Computed values

Pca2_1 HfO2 (010) slab in vacuum (6 cation layers), c-axis polarization, 4 H2O added to each side of the slab, in-plane cell area 26 Å² by one-shot HSE06 on r²SCAN+rVV10 orbitals and geometries (remark: not checked against measurements; some molecules are loosely bound and turn easily; sensitive to the arrangement of H) → ionization energy shift with respect to the bare film (referenced to the bulk band edge, average of both faces) -0.01 eV
a free-standing (100) film of 6 cation layers cut from brookite (Pbca) TiO2, indexed on a 9.2 × 5.4 × 5.1 Å cell, with 4 H2O taken up on each face per 28 Å² cell by one-shot HSE06 on r²SCAN+rVV10 orbitals and geometries (remark: not checked against measurements; some molecules are loosely bound and turn easily; sensitive to the arrangement of H) → ionization energy shift with respect to the bare film (referenced to the bulk band edge, average of both faces) -1.39 eV